Simulation summary

With DFT-r2SCAN, we obtain for tetragonal ScPS (P4/nmm, no. 129) an absorption cross section per unit volume of a small sphere in water from 400 to 700 nm of 11 μm²/μm³ and an absorption cross section per unit volume of a small sphere in water from 700 to 1350 nm of 8.7 μm²/μm³.
Calculations on tetragonal Sn$_{4}$InPd$_{3}$Ba$_{2}$ (P$\bar{4}$m2, no. 115) with DFT-r2SCAN yield an absorption cross section per unit volume of a small sphere in water from 400 to 700 nm of 24 μm²/μm³ and an absorption cross section per unit volume of a small sphere in water from 700 to 1350 nm of 7.3 μm²/μm³.
Calculations on tetragonal Ni$_{4}$MgLa$_{2}$Ge$_{3}$ (P$\bar{4}$m2, no. 115) with DFT-r2SCAN yield an absorption cross section per unit volume of a small sphere in water from 400 to 700 nm of 21 μm²/μm³ and an absorption cross section per unit volume of a small sphere in water from 700 to 1350 nm of 7.2 μm²/μm³.
With DFT-r2SCAN, we obtain for tetragonal ZnPd$_{3}$Ti$_{2}$ (P4mm, no. 99) an absorption cross section per unit volume of a small sphere in water from 400 to 700 nm of 10 μm²/μm³ and an absorption cross section per unit volume of a small sphere in water from 700 to 1350 nm of 4.7 μm²/μm³.